When Ta₄Fe₂NiPtSn₄ (I4̄, #82) is calculated with SCAN0, the theoretical lowest direct bandgap is 2.349 eV. When LiNaBi₂Se₄ (P2/m, #10) is calculated with PET-OMat-S (machine-learned potential), the cell volume per atom is 26.2 Å3/atom. When LaBi2 (Cmmm) is calculated with GGA-PBEsol, the cell volume per atom is 30.9 Å3/atom. When ZrV2C2 (Immm) (on the lattice of ZrNb2C2) is calculated with rev-vdW-DF2, the density of states within about 0.2 eV of the Fermi energy is 0.481 states/eV per atom. We ran r²SCAN on Ba₂NiCuAs₂ (P6̄m2, #187) (on the lattice of Sr2NiCuAs2) and found that its theoretical E_g is 0.00 eV. When Na2ThP2 (P-3m1) is calculated with r²SCAN (remark: doubtful), the directionally averaged hole effective mass (harmonic mean) is 1.165 m₀. We ran rev-vdW-DF2 on LaH2Cl (R-3m) and found that its incompressibility is 34 GPa. When Ag₃ZrF₇ (R3m, #160) is calculated with HSE, the m_e* is 0.63 m₀.